Task: estimate the r2SCAN+rVV10 result for an Ag atom occupying a Pd lattice site in L12 TiPd3 (1 in every 24 substituted).
Answer: energy of substitution 1.41 eV

Task: estimate the TM result for the (11-20) surface plane of radium cadmium arsenide (RaCd2As2) in P-3m1, #164 (d_slab = 9.1 Å).
Answer: calculated bandgap energy 0.46 eV

Task: estimate the BEEF-vdW result for the (100) surface plane of TaRh2 intermetallic in Cmmm, #65 (d_slab = 7.8 Å).
Answer: E_vac − E_F 4.79 eV

Task: estimate the HSE06 hybrid DFT result for the neutral Sn vacancy in Ca3Sn intermetallic in P6_3/m, #176 (24-atom supercell).
Answer: electronic DOS in a window of about ±0.4 eV centered on the Fermi energy 0.514 states/eV per atom